{"formula": "orthorhombic ZrAg2Cs2Te4", "sg": "C222", "xc": "r2SCAN+rVV10", "average on-site force constant of Cs [N/m]": 23, "average on-site force constant of Ag [N/m]": 52, "average on-site force constant of Zr [N/m]": 211, "average on-site force constant of Te [N/m]": 94}
{"formula": "tetragonal CaGe3", "sg": "I4/mmm", "xc": "r²SCAN", "average on-site force constant of Ca [N/m]": 61, "average on-site force constant of Ge [N/m]": 73}